Q: What does DFT (PBEsol) give for Ti3V2CN4 (#160) (at 6 GPa)?
A: The density of electronic states g(E) within roughly 0.2 eV on either side of the Fermi level is 0.475 states/eV per atom.

Q: What does r2SCAN meta-GGA give for Ca3CuVO6 (#15)?
A: The largest local spin magnetic moment μ_spin is 0.950 μ_B.

Q: What does DFT (PBEsol) give for CsI (cesium iodide) (#225) (-3% biaxial strain in the (001) plane)?
A: The softest optical mode frequency at q = 0 (negative if unstable) is 55.28 cm^-1.

Task: estimate the DFT-LDA result for Sc3InN4 (#65).
Answer: theoretical E_gap 0.70 eV